Within hybrid DFT (HSE06), ZrTiGe2O8 (space group Immm) (remark: doubtful: it includes the strain energy of another functional's geometry) is found to have an energy of mixing from TiGeO4 and ZrGeO4 in the Cmmm structure of 7.813 meV/atom.